Computed values

platinum(IV) selenide (PtSe2), 2D sheet, bilayer, parallel stacking, Se over Pt / HSE06@PBE / ionisation energy: 5.39 eV
germanium(II) selenide (GeSe), 2D sheet, double layer, interlayer rotation 180°, Ge–Ge eclipsed across the interface / PBE+SOC (remark: doubtful) / ionisation energy: 5.37 eV
cadmium diiodide (CdI2), 2D sheet, 2L, θ = 0°, I aligned over a deeper I atom / LDA / ionisation energy: 6.33 eV
MoSTe, 2D sheet, bilayer, parallel stacking, S above a hollow site / PBE+D3(BJ) (remark: doubtful) / ionisation energy: 3.32 eV
MoTe2, sheet, two layers, turned 180°, Te over a hollow / r2SCAN / ionisation energy: 5.01 eV
BiSbSe3, 2D sheet, 2L, θ = 180°, Se atop Sb / vdW-DF-C09 (remark: doubtful) / ionisation energy: 5.42 eV
InGaS2, sheet, two layers, turned 180°, S over Ga / PBE+D3(BJ) (remark: doubtful) / ionisation energy: 5.69 eV
stannic sulfide (SnS2), 2D sheet, double layer, interlayer rotation 180°, S–S eclipsed across the interface / PBE+D3(BJ) / ionisation energy: 6.74 eV
SnSb2Te4, 2D sheet, 2L, θ = 0°, Te aligned over a deeper Te atom / r2SCAN / ionisation energy: 4.69 eV
CoO2, sheet, two layers, turned 180°, O over O / LDA+U / ionisation energy: 8.53 eV
WS2, sheet, two layers, turned 180°, S over S / LAK / ionisation energy: 5.65 eV
platinum disulphide (PtS2), 2D sheet, bilayer, parallel stacking, S over Pt / PBE+D3(BJ) / ionisation energy: 5.86 eV